{"compound": "amorphous In-Zn oxide (In:Zn = 1:5)", "system": "O atom (bonded to 1 In and 3 Zn; 3.80 Å from the defect) at interstitial H (charge +1; as a hydroxyl; nearest metals Zn at 2.3 Å, Zn at 2.4 Å, Zn at 2.4 Å, Zn at 2.5 Å and Zn at 2.9 Å)", "method": "r2SCAN", "remark": "such values missed their lab check; a learned potential made the glass; includes a lasting rearrangement of the glass", "C_Q (e²qQ/h) of ¹⁷O [MHz]": -1.52, "quadrupolar asymmetry parameter ηQ": 0.70}
{"compound": "product complex of the gas-phase ligand exchange Pt(acac)2 + BH3 → PtH(acac) + BH2OC(CH3)(CHC(CH3)(O))", "system": "singlet; acac: acetylacetonate", "method": "ωB97X-D3(BJ)", "length of the Pt–O bond that is cleaved in the reaction [Å]": 2.93, "Mayer bond order of the Pt–O bond broken in the reaction": 0.00, "length of the B–H bond that is cleaved in the reaction [Å]": 3.00, "Mayer bond order of the B–H bond broken in the reaction": 0.00, "separation of the platinum and hydrogen atoms between which the reaction forms a bond [Å]": 1.54, "MBO of the Pt–H bond that forms in the reaction": 1.00}
{"compound": "In-Ga-O in the amorphous phase (In:Ga at. ratio 2:1)", "system": "In atom (bonded to 7 O; 2.66 Å from the defect) at an O vacancy holding two H (charge +2; as one H on metal and a hydroxyl; the missing O was bonded to 4 In; nearest metals In at 2.1 Å, In at 2.2 Å, In at 2.3 Å, In at 2.6 Å and In at 3.6 Å)", "method": "r2SCAN", "remark": "not checked against measurements; a learned potential made the glass; without the cell's charged background, about 0.2 eV higher per unit of positive charge; with the core hole its sign may differ", "initial-state In 1s core-level binding energy shift relative to the In average in the defect-free film [eV]": -0.12, "initial-state In 1s core-level shift (CLS) from the same atom's binding energy in the pristine structure [eV]": 0.20}
{"compound": "InGaZnO4 (amorphous, quench rate = 3 K/ps)", "system": "O atom (bonded to 1 Ga and 2 Zn; to 1 In, 1 Ga and 2 Zn without the defect; 3.56 Å from the defect) at interstitial H (charge -1; as a hydroxyl; nearest metals In at 2.5 Å, In at 2.5 Å, In at 2.7 Å, Zn at 2.8 Å and Zn at 2.8 Å)", "method": "LAK on r2SCAN geometries", "remark": "such values missed their lab check; a learned potential made the glass; it may ionize in a larger cell; metals trap two of the electrons, and in HSE06 such forms are almost never as stable as charge +1; includes a lasting rearrangement of the glass", "C_Q (e²qQ/h) of ¹⁷O [MHz]": -5.73}
{"compound": "hexagonal TiB2", "method": "optB88-vdW//rev-vdW-DF2", "remark": "not checked against measurements", "harmonic formation enthalpy at 298 K [eV atom⁻¹]": -1.058}
{"compound": "wurtzite-type Al0.67Sc0.33N(0001) capacitor with C-terminated TaC(111) electrodes at zero bias", "system": "ordered-alloy slab of 8 cation planes, minority cations forming zigzag chains, NaCl-structure TaC strained to fit the slab, abrupt single-domain approximation, interface where the polarization points into the slab", "method": "r2SCAN+rVV10", "remark": "not checked against measurements", "number of contacts from film N to electrode C, normalized by interface area [per nm²]": 10.9, "d_min(N_film–C_electrode) [Å]": 1.44, "mean contact distance between the film's nitrogen and the electrode's carbon atoms [Å]": 1.45, "number of contacts from film Sc to electrode C, normalized by interface area [per nm²]": 10.9, "d_min(Sc_film–C_electrode) [Å]": 2.34, "mean contact distance between the film's scandium and the electrode's carbon atoms [Å]": 2.34}
{"compound": "Sb in place of one Si atom 2.6 Å below the Si-terminated MnP-type RhSi(011) surface", "system": "axes b < a < c", "method": "rev-vdW-DF2", "height h of Sb above the top atoms of the bare surface [Å]": -2.36, "off-site relaxation distance of antimony [Å]": 0.19, "Sb–Rh NN distance [Å]": 2.54, "Sb–Si NN distance [Å]": 2.85, "net Bader charge of Sb [e]": 0.72, "largest shift in a host atom's position [Å]": 0.44}
{"compound": "adsorbate-free Ir(111)", "system": "Cl atom (bonded to 3 Ir of the surface; one of 2 alike) of reacted PCl3 (split into ClP (on Ir) and 2 × Cl (on Ir)), coverage 0.98 × 10¹⁴ cm⁻²", "method": "RPBE ΔSCF on r2SCAN+rVV10 geometries", "remark": "not checked against measurements; other products may be lower", "Cl 2p3/2 binding energy shift relative to Cl bonded to P in gas-phase PCl3 (work function of the adsorbate-free surface added) [eV]": -2.23}
{"compound": "Pd single atom on defective free-standing 1H-WSe2 monolayer with a four-atom vacancy (1 W + 3 neighbouring Se) cut from the upper side", "system": "at the global minimum of the potential energy surface", "method": "r2SCAN+rVV10", "z coordinate relative to the sheet's mid-plane [Å]": -0.45, "net Bader charge of Pd [e]": -0.10, "Hirshfeld magnetic moment of Pd [μB]": 0.00, "N↑ − N↓ [μB]": 0, "closest Pd–Se distance [Å]": 2.43, "closest Pd–W distance [Å]": 2.95}
{"compound": "In-Ga-O in the amorphous phase (In:Ga at. ratio 1:5)", "system": "O atom (neighbours Ga at 1.89 Å (which has 4 O), Ga at 1.96 Å (5 O), Ga at 2.07 Å (5 O); 2.37 Å from the defect) at an O vacancy (charge +1; the missing O was bonded to 3 Ga; nearest metals Ga at 1.5 Å, Ga at 1.9 Å, Ga at 2.1 Å, Ga at 3.2 Å and Ga at 3.5 Å)", "method": "LAK on r2SCAN geometries", "remark": "a learned potential made the glass; this form is never the stable one in HSE06", "Ns↑ − Ns↓ in the atom's PAW sphere [electrons]": 0.007, "α minus β p-electron population in the atom's PAW sphere [electrons]": 0.082}
{"compound": "(001)-oriented silicon with a chemisorbed hydrogen adlayer (2×1 reconstruction)", "system": "reaction GeH3SiH3(g) + H* → SiH3* + GeH4(g) (exchange with a surface group; the two bonds swap partners) at a surface Ge atom next to Ge, periodic cell with a 2.36 nm² cross section", "method": "r2SCAN+rVV10", "transition-state shift in the cell's outward dipole with respect to the surface before the reaction step [e Å]": 0.21, "Hirshfeld charge on the reacting H atom in the transition state [e]": -0.04, "Hirshfeld charge on the reacting Si atom in the transition state [e]": 0.27, "net change over the step in the simulation cell's out-of-plane dipole (positive outwards, initial surface to final surface, any gas-phase product removed) [e Å]": 0.02}
{"compound": "the aqueous cleavage of the Si-N bond of Si(OH)F2-NHSiH3 (a cluster model of silicon nitride) by HF with H3O⁺", "system": "3 further explicit waters, etchant at 1 mol/L, its parts already together, associative path", "method": "ωB97M-V/SMD//B3LYP-D4", "remark": "this method missed its lab check", "electronic energy of the pre-reaction complex with respect to the separated reactants [kJ mol⁻¹]": -29.2, "electronic energy of the first transition state (Si–F bond formation with 2 hydrogen transfers) with respect to the isolated reactants [kJ mol⁻¹]": -10.7, "relative electronic energy of the first intermediate (adduct, separated reactants = 0) [kJ mol⁻¹]": -61.0, "electronic energy of the second saddle point (2 H transferred) relative to the separated-reactant asymptote [kJ mol⁻¹]": -49.3, "ΔE_elec of INT2 (adduct) vs. separated reactants [kJ mol⁻¹]": -103.1, "electronic energy of the post-reactive complex measured from the reactants at infinite separation [kJ mol⁻¹]": -138.1}
{"compound": "Ga-Zn-O in the amorphous phase (Ga:Zn at. ratio 1:1)", "system": "Ga atom (bonded to 4 O at 1.83 to 1.85 Å), defect-free, melt-quenched sample 1", "method": "r2SCAN", "remark": "such values missed their lab check; a learned potential made the glass", "NQCC C_Q for Ga-71 [MHz]": -16.4, "quadrupolar asymmetry parameter ηQ": 0.72}
{"compound": "wurtzite AlN with Sc replacing Al at the 180° domain wall on (10-10)", "system": "zigzag IDB* kept flat while moving past a defect of charge 0, one per 94 Å² of wall, crystal biaxially strained by +4% in the basal plane", "method": "LDA on r2SCAN+rVV10 geometries", "remark": "not checked against measurements", "easier-direction activation barrier for a domain-wall step across the defect [eV]": 1.664, "ΔE‡ of the domain-wall step through the defect, harder direction [eV]": 1.841, "overall energy barrier for the domain wall to pass the defect, easier direction [eV]": 1.987, "overall energy barrier for the domain wall to pass the defect, harder direction [eV]": 1.993, "ΔE‡ for motion of the undefected domain wall, same area of wall [eV]": 1.817}
{"compound": "hydroxylated monoclinic HfO2(-111) surface (2.3 terminal OH/nm², 2.3 bridging OH/nm²)", "system": "N atom (in C4H11HfN2; bonded to 2 C and Hf, and to Hf of the surface; N-C 1.47 to 1.48 Å, N-Hf 2.16 Å, N-surface Hf 2.55 Å) of the adsorbed product of the step O-Hf(NMe2)3* → O-Hf(NMe2)(NMeCH2)* + HNMe2 (earlier: Hf(NMe2)4 binds at O-H and loses NMe2 as HNMe2), coverage 0.76 × 10¹⁴ cm⁻²", "method": "PBEsol ΔSCF on r2SCAN+rVV10 geometries", "remark": "not checked against measurements; the product may have lower forms", "N 1s CLS vs. the N site with one Hf and 2 C as bonded neighbours in gas-phase TDMAHf [eV]": 0.36}
{"compound": "Mo", "space_group": "Im-3m, no. 229", "method": "PBEsol on rescaled r2SCAN geometries", "remark": "not checked against measurements", "bulk Sharvin conductance per unit area in the [100] direction at 300 K [×10¹⁵ S/m²]": 1.31}